At the r2SCAN with HSE06's shift level, amorphous Si59Mg27B14 oxynitride with 54% N (remark: a learned potential made the glass) shows a calculated optical band gap (Tauc) of 5.147 eV and a refractive index at 633 nm of 1.802.